Calculated properties

Task: estimate the r2SCAN result for In2Al2BP5 (Cm) (+1.2% biaxial strain in the (010) plane).
Answer: volume 20.6 Å³/atom

Task: estimate the optB88-vdW result for a freestanding sheet of MoWS3Te (+0.8% biaxial strain in its plane).
Answer: calculated band gap 1.15 eV

Q: What does PBEsol+DMFT give for MnV3Zn2O8 (R-3m) (-1.5% biaxial strain in the (0001) plane)?
A: The largest lasting moment of a d shell in the paramagnet is 4.555 μB and the largest instantaneous moment of a d shell is 4.608 μB.

Q: What does r2SCAN give for Al7MgCaSr (P-4m2)?
A: The volume is 22.2 Å³/atom.

Q: What does LDA give for ZnMn3Ca4 (Pmm2) (at 1.5 GPa)?
A: The magnetic moment is 1.35 μB/atom.

Task: estimate the r²SCAN+rVV10 result for Pt3CoY2Si4 (P-4m2).
Answer: magnetic moment 0.10 μB/atom

Q: What does PBEsol give for Sn2Ge3SSe4 (R3m) (-1.2% biaxial strain in the (10-10) plane)?
A: The energy relative to the unstrained cell is 1.409 meV/atom and the mean in-plane stress, positive in tension is -0.681 GPa.

Task: estimate the MEAM (force field) result for Co3Fe (Pmmn).
Answer: volume 11.3 Å³/atom

Q: What does PET-MAD-S 1.6 (machine-learned potential) give for Sc2SSe2 (C2/m)?
A: The shear modulus (Hill average) is 39.13 GPa, the Young's modulus (Hill average) is 93.80 GPa, the Poisson's ratio (Hill average) is 0.199, the longitudinal speed of sound in a polycrystal is 5.091 km/s, the transverse speed of sound in a polycrystal is 3.122 km/s and the elastic Debye temperature is 359.9 K.

Task: estimate the rVV10 result for urea phase IV (CH4N2O) (at 1 GPa).
Answer: lattice constant c 4.685 Å, density 1.632 g/cm³, mean distance to the nearest neighbour 1.084 Å, shortest distance from N to its first shell of neighbours 1.020 Å and longest distance from N to its first shell of neighbours 1.020 Å

Q: What does SCAN give for CsKS (Pnma) (on the lattice of RbKS) (remark: doubtful)?
A: The hole mass (harmonic mean over directions) is 1.581 m_e.

Q: What does r2SCAN give for GeSn8C (R3m) (at 1 GPa)?
A: The change in volume is -1.948 %.

Task: estimate the HSE06 result for Ni2Fe2Pt3 (Imm2) (at 15 GPa).
Answer: magnetic moment 1.30 μB/atom

Q: What does PBEsol give for Mn2Co3NiAu2N (Fmm2)?
A: The calculated band gap is 0.00 eV.

Task: estimate the M11 result for Sc2ZnGeN4 (I-42m) (on the lattice of ZnGa2GeN4).
Answer: calculated smallest direct gap 9.650 eV

Q: What does HSE06 give for NiV6P (Pm-3)?
A: The density of states within about 0.4 eV of the Fermi level is 0.524 states/eV per atom, the spin polarisation near the Fermi level is 3.41 % and the largest spin moment on one atom is 0.661 μB.